Simulation summary

When a Mn-for-Fe substitution (Mn_{Fe}) (site 2 of 3) in Ni4PtFe5 (P4/mmm, tetragonal) (20% Mn) is calculated with DFT (PBEsol), the cell length a is 2.565 Å, the c-axis lattice parameter is 17.49 Å, the average bond length at the dopant site (12 nearest neighbors) is 2.523 Å and the atomic volume change ΔΩ/Ω0 is 1.070 %.
When a Sc-for-Hf substitution (Sc_{Hf}) in Sn2Hf2S7Te (Cm, monoclinic) (1 in 4) is calculated with DFT (r2SCAN), the cell length a is 12.92 Å, the lattice constant b is 7.377 Å, the c-axis lattice parameter is 7.397 Å, the average bond length at the dopant site (5 nearest neighbors) is 2.586 Å and the atomic volume change ΔΩ/Ω0 is -0.235 %.
We ran DFT (PBEsol) on a (0001) surface slab of vanadium disilicide (about 8 Å thick) and found that its cell length a is 4.521 Å, its lattice constant b is 7.831 Å, its mean nearest-neighbor separation is 2.466 Å and its out-of-plane distance between the outermost atoms is 6.430 Å.
We ran DFT (PBE) on a Ga-for-Si substitution (Ga_{Si}) in Si4GeC3 (P-43m, cubic) (25% Ga) and found that its cell length a is 4.733 Å.
We ran DFT (r2SCAN) on a N-for-O substitution (N_{O}) (4-fold site) in Nb4KO5F (P4/mmm, tetragonal) (1 in 15) and found that its cell length a is 4.156 Å, its c-axis lattice parameter is 8.391 Å, its average bond length at the dopant site (4 nearest neighbors) is 2.047 Å and its atomic volume change ΔΩ/Ω0 is -0.075 %.
We ran DFT (PBEsol) on a two-dimensional crystal of WTaS4 and found that its cell length a is 3.232 Å, its lattice constant b is 5.612 Å and its out-of-plane distance between the outermost atoms is 3.121 Å.
We ran DFT (LDA) on a H-for-O substitution (H_{O}) (next to 4 Co) in Co2CaO4 (Cmcm, orthorhombic) (1 in 24) and found that its cell length a is 2.905 Å, its lattice constant b is 9.283 Å, its c-axis lattice parameter is 9.368 Å, its average bond length at the dopant site (4 nearest neighbors) is 2.022 Å and its atomic volume change ΔΩ/Ω0 is 0.029 %.
We ran DFT (PBE) on S substituting for N (next to 3 Mg and 2 Sn) in MgSnN2 (P-6m2) (1 in 16) and found that its cell length a is 3.764 Å, its c-axis lattice parameter is 4.545 Å, its average bond length at the dopant site (5 nearest neighbors) is 2.440 Å and its atomic volume change ΔΩ/Ω0 is 4.812 %.
When a Ga-for-In substitution (Ga_{In}) in indium fluoride (R-3c, rhombohedral) (1 in 8) is calculated with DFT (PBE), the cell length a is 5.470 Å, the c-axis lattice parameter is 14.47 Å, the average bond length at the dopant site (6 nearest neighbors) is 1.942 Å and the atomic volume change ΔΩ/Ω0 is -3.648 %.
We ran DFT (PBEsol) on Ga substituting for Si (next to 2 Nb, 6 Si and 4 Ta) in NbTaSi2 (Pmm2) (12.5% Ga) and found that its cell length a is 3.270 Å, its lattice constant b is 3.967 Å, its c-axis lattice parameter is 4.828 Å, its average bond length at the dopant site (12 nearest neighbors) is 2.837 Å and its atomic volume change ΔΩ/Ω0 is 0.172 %.
We ran DFT (PBEsol) on a S-for-N substitution (S_{N}) (next to 1 Al and 3 In) in ordered In0.5Al0.5N (R3m, rhombohedral) (1 in 14) and found that its cell length a is 3.336 Å, its c-axis lattice parameter is 16.76 Å, its average bond length at the dopant site (4 nearest neighbors) is 2.374 Å and its atomic volume change ΔΩ/Ω0 is 4.431 %.
When Pb substituting for Y in YSc2N3 (Pmmm) (1 in 4) is calculated with DFT (PBEsol), the cell length a is 3.247 Å, the lattice constant b is 4.599 Å, the c-axis lattice parameter is 9.796 Å, the average bond length at the dopant site (6 nearest neighbors) is 2.335 Å and the atomic volume change ΔΩ/Ω0 is -0.430 %.